Calculated properties

GGA-PBEsol run on rhombohedral LiMgZn3Al (R3m, rhombohedral) finished: largest normal-mode wavenumber at the simulation cell's Brillouin-zone center = 375.1 cm-1, mixing energy relative to Mg2Zn3Al and Li2Zn3Al in the R-3m structure = -19.82 meV per atom
GGA-PBEsol run on tetragonal Mg2TeS (P-4m2, tetragonal) finished: largest normal-mode wavenumber at the simulation cell's Brillouin-zone center = 314.9 cm-1, mixing energy relative to MgTe and MgS in the F-43m structure = 46.83 meV per atom
GGA-PBEsol run on monoclinic SrPb2SiCl2 (C2/m, monoclinic) (remark: doubtful: it relaxed to a cell whose proportions differ from the given one's by over 8%) finished: largest normal-mode wavenumber at the simulation cell's Brillouin-zone center = 319.4 cm-1, mixing energy relative to Sr3SiCl2 and Pb3SiCl2 in the Immm structure = -142.7 meV per atom
r²SCAN run on monoclinic Ba4Y3LuO10 (Cm, monoclinic) finished: largest normal-mode wavenumber at the simulation cell's Brillouin-zone center = 647.7 cm-1, mixing energy relative to Ba2Lu2O5 and Ba2Y2O5 in the Ima2 structure = -1.945 meV per atom
PET-OMAD-S (machine-learned potential) run on monoclinic SrCaSb2N2 (Pm, monoclinic) finished: largest normal-mode wavenumber at the simulation cell's Brillouin-zone center = 655.2 cm-1, mixing energy relative to CaSbN and SrSbN in the P21/m structure = 21.21 meV per atom
HSEsol run on K2AuBrCl3 (Amm2) finished: largest normal-mode wavenumber at the simulation cell's Brillouin-zone center = 276.0 cm-1, mixing energy relative to K2AuBr4 and K2AuCl4 in the P4/mmm structure = -0.304 meV per atom
r²SCAN run on monoclinic SrGa (C2/m, monoclinic) finished: largest normal-mode wavenumber at the simulation cell's Brillouin-zone center = 227.9 cm-1
HSE run on monoclinic Rb2Ra2S3 (C2/m, monoclinic) finished: largest normal-mode wavenumber at the simulation cell's Brillouin-zone center = 210.1 cm-1
r²SCAN run on tetragonal HfTiRh2As2 (P-4m2, tetragonal) finished: largest normal-mode wavenumber at the simulation cell's Brillouin-zone center = 268.6 cm-1, mixing energy relative to TiRhAs and HfRhAs in the F-43m structure = 8.297 meV per atom
PET-OMat-S (machine-learned potential) run on cubic MgHg3Te4 (P-43m, cubic) finished: largest normal-mode wavenumber at the simulation cell's Brillouin-zone center = 228.8 cm-1, mixing energy relative to HgTe and MgTe in the F-43m structure = 10.54 meV per atom
GGA-PBEsol run on rhombohedral AuCrS2 (R-3m, rhombohedral), -2% biaxial strain parallel to (10-10) finished: largest normal-mode wavenumber at the simulation cell's Brillouin-zone center = 450.4 cm-1, maximum atom-resolved spin moment = 2.649 μB, energy difference ΔE with respect to the unstrained lattice = 10.89 meV per atom, average of the two in-plane principal stresses (tension taken as positive) = -4.823 GPa
GGA-PBEsol run on trigonal Sr3TiSn2O9 (P-3m1, trigonal) finished: largest normal-mode wavenumber at the simulation cell's Brillouin-zone center = 815.8 cm-1